DFT results

Crystal, Space group, Case, Method, Result
RuTi3H8, "Pm-3m, No. 221", -, DFT (r2SCAN), ΔEf -0.4 eV per atom
UVF6, R-3, -, r²SCAN+U, density 5.27 g cm⁻³
scheelite-type ReNaO4, -, "gap: G0W0, wavelength: 589, thickness: 500", "r²SCAN with independent particles and G0W0's gap, where absorption reaches 1 per μm", absorption onset (α = 1 μm⁻¹) 6.69 eV
AlBe5, "F-43m, No. 216", -, DFT-PBE, magnetization M 0.0 Bohr magnetons per atom
Ag2Cu7Ca9, "Pmmm, No. 47", -, DFT (r2SCAN), ΔEf -0.1 eV per atom
Mn2CsF6, "Imma, No. 74", -, r²SCAN+U, current spin polarization along the optimal direction 0.0 %; max. AM spin splitting 0.00 eV; avg. altermagnetic splitting ΔE_avg 0.000 eV; energy of the lowest non-altermagnetic order relative to the lowest altermagnetic order -32.5 meV per magnetic atom
ZnSrAsF, "P4/nmm, No. 129", -, DFT (r2SCAN), ΔEf -2.1 eV per atom
K2NaScP2, Ibam, -, DFT (r2SCAN), cell volume per atom 28 Å3/atom